Calculated properties

Na interstitial in a-Hf₄₁Si₁₁N₄₈, inserted into the largest voids, then relaxed, average over sites by r²SCAN (remark: a learned potential made the glass) -> Bader charge of Na at its equilibrium site 0.81 e, Bader volume of Na at rest 7.7 Å3, local magnetic moment of Na in the relaxed position 0 μ_B, nearest-neighbor distance of Na in the relaxed structure 2.32 Å
one Na atom on free-standing pristine graphene, at 4% biaxial tension, where it lands by r2SCAN+rVV10 -> Q_B(Na) 0.92 e, minimum Na–C distance 2.64 Å
Na interstitial in a-HfO₂, +1 charge state, average over supercells by r²SCAN (remark: a learned potential made the glass) -> atoms-in-molecules charge of Na at the migration TS 0.85 e, total spin moment at the transition state (TS) of the hop 0.0 μ_B, distance between Na and the closest neighboring atom in the activated state of migration 2.06 Å, E_strain of the glass (transition state of migration) 2.12 eV